Formula, Symmetry, Theory, Result
tetragonal CuHg2GaSe4, I-4, r2SCAN+rVV10, average partial charge on copper by Bader partitioning 0.43 e; average partial charge on mercury by Bader partitioning 0.42 e; average partial charge on gallium by Bader partitioning 1.06 e; average partial charge on selenium by Bader partitioning -0.58 e
tetragonal Ti3Co2Ag, P4/mmm, r2SCAN, average partial charge on titanium by Bader partitioning 1.22 e; average partial charge on cobalt by Bader partitioning -1.36 e; average partial charge on silver by Bader partitioning -0.95 e
RbK2LaCl6, R3, r2SCAN+rVV10, average partial charge on rubidium by Bader partitioning 0.87 e; average partial charge on potassium by Bader partitioning 0.87 e; average partial charge on lanthanum by Bader partitioning 2.12 e; average partial charge on chlorine by Bader partitioning -0.79 e
monoclinic Nb12O29, C2/m, r2SCAN, average partial charge on niobium by Bader partitioning 2.81 e; average partial charge on oxygen by Bader partitioning -1.16 e
triclinic C15H15CuN2O6P, P-1, r2SCAN+rVV10, average partial charge on nitrogen by Bader partitioning -1.32 e; average partial charge on hydrogen by Bader partitioning 0.20 e; average partial charge on copper by Bader partitioning 1.22 e; average partial charge on carbon by Bader partitioning 0.20 e; average partial charge on phosphorus by Bader partitioning 3.66 e; average partial charge on oxygen by Bader partitioning -1.38 e
tetragonal Hf2MnPt, P4/mmm, r2SCAN, average partial charge on hafnium by Bader partitioning 1.46 e; average partial charge on manganese by Bader partitioning -1.07 e; average partial charge on platinum by Bader partitioning -1.84 e
tetragonal Li2SrSiSe4, I-42m, r2SCAN, average partial charge on lithium by Bader partitioning 0.89 e; average partial charge on strontium by Bader partitioning 1.55 e; average partial charge on silicon by Bader partitioning 2.28 e; average partial charge on selenium by Bader partitioning -1.40 e
cubic SrLaAl4, F-43m, r2SCAN, average partial charge on strontium by Bader partitioning 1.18 e; average partial charge on lanthanum by Bader partitioning 1.12 e; average partial charge on aluminum by Bader partitioning -0.57 e